Calculated properties

crystal, case, theory, remark, "log10 of the equilibrium fractional coverage by the intact molecule, ignoring reactions (250 °C)"
amorphous HfO₂ with a surface F density of 6.7 nm⁻², "tricarbonyl(trimethylenemethane)ruthenium adsorbed on a full inhibitor layer of butanethiol (bound by BuSH + F* → C4H9S* + HF; 4.2 per nm²), less one molecule per cell,, 1.19 nm² cell, gas at 10 Pa", transition-state theory on optB88-vdW//r2SCAN+rVV10, not checked against measurements; one patch of a glass that a learned potential made; the slab has a lower form; with estimated vibrations, -5.4